First-principles data

crystal, case, theory, remark, result
amorphous InZnO_x (In/Zn = 1/2), "O atom (bonded to 3 In and 1 Zn; 2.70 Å from the defect) at an O vacancy holding one H (charge +1; as H on metal; the missing O was bonded to 5 Zn; nearest metals Zn at 1.9 Å, Zn at 2.0 Å, Zn at 2.1 Å, Zn at 2.4 Å and Zn at 2.5 Å)", r2SCAN meta-GGA, "not checked against measurements; a learned potential made the glass; without the cell's charged background, about 0.2 eV higher per unit of positive charge; with the core hole its sign may differ", "O 1s binding energy shift without final-state effects, relative to the O average in the defect-free film 0.17 eV; initial-state contribution to the O 1s binding energy shift, referenced to the same atom with no defect present -0.07 eV"
the aqueous reaction H2O + Zn(OH)(SH)(H2O)2 → H2S + Zn(OH)2(H2O)2, "undissociated molecules at 1 mol/L in pure water, no explicit solvent", DLPNO-CCSD(T)/CBS//B3LYP-D4 plus ωB97M-V/SMD solvation, checked against only a few measurements, ΔG of reaction (25 °C) 47.3 kJ/mol
B on Si's site with added H near the interface of SiO2 on Si0.75Ge0.25(001) strained to Si, "3.5 Å deep in Si₀.₇₅Ge₀.₂₅, measured from interface 1", HSE06 hybrid DFT, one site in one model; its depth differs with its charge, net magnetic moment (spin only) in charge state -2 0.00 μ_B
amorphous In-Ga-Zn oxide (In:Ga:Zn = 1:4:1), "H atom (neighbours Zn at 1.67 Å (which has 3 O), Zn at 1.71 Å (3 O); nearest O at 2.62 and 2.64 Å) at an O vacancy holding two H (charge +2; as one H on metal and a hydroxyl; the missing O was bonded to 1 In, 1 Ga and 2 Zn; nearest metals Zn at 1.9 Å, Zn at 2.0 Å, Ga at 2.2 Å, In at 2.4 Å and Ga at 3.5 Å)", HSE06 on r²SCAN geometries, "such values missed their lab check, which had only other elements; a learned potential made the glass; the structure isn't a minimum in HSE06", ²H quadrupole coupling C_Q (eQV_zz/h) -0.043 MHz; quadrupolar asymmetry 0.64
gas-phase dissociation VHEt3 → VEt3 + H, -, r²SCAN-D4//ωB97X-D3(BJ), not checked against measurements, BDE(0 K) 2.28 eV
the transition state of the gas-phase abstraction YCl3 + CH3 → YCl2 + CH3Cl, doublet path, ωB97X-D3(BJ), -, absolute frequency of the imaginary mode 630 cm⁻¹; internuclear distance R(Y–C) of the additional bond between the two reactant fragments 3.84 Å; Mayer bond order (MBO) of the additional Y–C bond linking the reactants 0.18; Hirshfeld partial charge summed over the first reactant's atoms -0.11 e; integrated spin density on the atoms of reactant 1 0.76
an N dangling bond (backed by two Ga and one Al) with O in place of the N near the interface of Si3N4 on the polar faces of Al0.25Ga0.75N, "1.0 Å into the Al0.25Ga0.75N from interface 2, the N face, (000-1), of Al0.25Ga0.75N against Si3N4", HISS, one site in one model; the defect moves or rebonds away from this site; not checked against measurements, "passivation energy with atoms taken from or released to O₂ and N₂ molecules, EF at mid-gap of Al₀.₂₅Ga₀.₇₅N (negative exothermic) -3.85 eV"
"Hf₀.₅Zr₀.₅O₂ (orthorhombic, (100) orientation) on SiO₂ (amorphous)", Si atom (bonded to 3 O at 1.63 to 1.64 Å and 1 Si at 2.33 Å; 1.3 Å from the defect's centre; 5.2 Å into the amorphous SiO2 from the interface) at an O vacancy (charge 0; 5.8 Å into the amorphous SiO2 from the interface) in a stack, PBEsol ΔSCF on HSE06 geometries, atoms' shifts narrowly missed their lab check; one small model of the interface; the alloy is an ordered stand-in; the frozen core made Si's shifts 12% too large in test molecules, silicon 2p binding energy minus its average over the interior of the amorphous SiO₂ lacking the defect -0.74 eV; ΔE_init(Si 2p) relative to the mean binding energy inside defect-free a-SiO₂ -0.33 eV; final-state shift ΔEFS(Si 2p) vs. the mean line inside a-SiO₂ without the defect -0.41 eV
amorphous oxide with a metal composition of In:Ga:Zn = 1:1:4, "Zn atom (bonded to 4 O; 3.98 Å from the defect) at interstitial H (charge +1; as a hydroxyl; nearest metals Zn at 2.3 Å, Ga at 2.4 Å, Zn at 2.5 Å, Ga at 2.6 Å and Zn at 3.1 Å)", r2SCAN meta-GGA, such values missed their lab check; a learned potential made the glass; includes a lasting rearrangement of the glass, ⁶⁷Zn quadrupolar coupling constant C_Q 14.2 MHz; quadrupolar asymmetry 0.48
stepped Pt(100) surface with a single Pd adatom at a close-packed step, -, transition-state theory on r²SCAN+rVV10, this method missed its lab check on barriers; the program warned about an electronic state, step-down hop rate per path at 25 °C 3.8e-06 s⁻¹; step-down hop rate per path at 100 °C 0.015 s⁻¹; step-down hop rate per path at 250 °C 190 s⁻¹; step-down hop rate per path at 400 °C 35000 s⁻¹
Al(CH₃)Cl* → Al(CH₃)* + Cl* on Al/Cu-terminated θ-CuAl₂(101), -, harmonic transition-state theory on r²SCAN+rVV10//rev-vdW-DF2, the same calculation in rev-vdW-DF2 missed its lab check on barriers, log10(kf/s⁻¹) at 200 °C 9.6; log10(kf/s⁻¹) at 300 °C 10.0; log10(kf/s⁻¹) at 400 °C 10.3; base-10 logarithm of the per-site reverse rate constant in s⁻¹ at 300 °C and unit coverages 8.5
amorphous oxide with a metal composition of In:Ga:Zn = 3:1:1, "In atom (bonded to 6 O; 3.58 Å from the defect) at interstitial H (charge -1; as H on metal; nearest metals In at 1.9 Å, In at 1.9 Å, Ga at 3.2 Å, Ga at 3.3 Å and Ga at 3.3 Å)", HSE06 on r²SCAN geometries, "such values missed their lab check, which had only other elements; a learned potential made the glass; usually not the lowest form at this charge", nuclear quadrupole interaction constant C_Q(¹¹⁵In) 231 MHz
F-43m ZnSe with [Li_Zn] = 1.4×10²¹ cm⁻³ (6.25% of Zn sites), "periodically repeated neutral dopants, lattice constants fixed at the undoped r2SCAN values, no SOC", HSE06 on r²SCAN geometries, not checked against measurements, "root-mean-square matrix element for hole scattering by dopants, multiplied by the cell volume, at wavevector transfer 0.78 Å⁻¹ and 0.21 eV from the band edge 30 eV Å³"
amorphous oxide with a metal composition of In:Ga:Zn = 3:2:1, "O atom (bonded to 1 In, 2 Ga and 1 Zn; to 1 In and 2 Ga without the defect; 3.34 Å from the defect) at an O vacancy (charge +2; the missing O was bonded to 1 In, 1 Ga and 1 Zn; nearest metals Ga at 2.1 Å, Zn at 2.1 Å, In at 2.2 Å, Ga at 3.1 Å and Ga at 3.3 Å)", r2SCAN meta-GGA, "not checked against measurements; a learned potential made the glass; without the cell's charged background, about 0.2 eV higher per unit of positive charge; with the core hole its sign may differ", "O 1s binding energy shift without final-state effects, relative to the O average in the defect-free film 1.07 eV; initial-state contribution to the O 1s binding energy shift, referenced to the same atom with no defect present 0.56 eV"
amorphous oxide with a metal composition of In:Ga:Zn = 1:1:2, "O atom (neighbours Zn at 1.96 Å (which has 3 O), Zn at 2.02 Å (4 O), In at 2.19 Å (6 O), Ga at 2.23 Å (6 O), In at 2.37 Å (4 O); 3.15 Å from the defect) at an O vacancy with one H 3.1 Å away (charge 0; as H on metal; the missing O was bonded to 2 Ga and 1 Zn; the metals nearest to the vacant site are In at 1.9 Å, Zn at 2.2 Å, Ga at 2.7 Å, In at 3.0 Å and Ga at 3.1 Å)", HSE06 on r²SCAN geometries, a learned potential made the glass; it may ionize in a larger cell; this form is never the stable one in HSE06, s-orbital spin population in the atom's PAW sphere 0.012 electrons; p-orbital spin population in the atom's PAW sphere 0.091 electrons
amorphous oxide with a metal composition of In:Ga:Zn = 4:2:3, "Ga atom (neighbours O at 1.91, 1.93, 1.98, 2.00 and 2.13 Å; H at 1.73 Å; nearest metal Ga at 2.72 Å; 1.73 Å from the defect) at an O vacancy with one H 2.8 Å away (charge -1; as H on metal; the missing O was bonded to 3 In; the metals nearest to the vacant site are In at 1.9 Å, In at 2.0 Å, In at 2.5 Å, In at 3.1 Å and In at 3.2 Å)", HSE06 ΔSCF on r²SCAN geometries, "not checked against measurements; a learned potential made the glass; metals trap two of the electrons, and in HSE06 such forms are almost never as stable as charge +1; without the cell's charged background, about 0.2 eV higher per unit of positive charge", "EB(Ga 2p) − ⟨EB(Ga 2p, defect-free film)⟩ -0.57 eV"